Within r2SCAN+rVV10+SOC, a sheet of ZrPt2Se4Te2 in Cm (2 layers) (remark: doubtful) is found to have a work function of 5.0 eV.

Within optB88-vdW, the (10-11) surface of Mo2Ru5 in R-3m (9.3 Å film) (remark: doubtful: it includes the strain energy of another functional's geometry) is found to have a surface energy of 2.8 J/m2.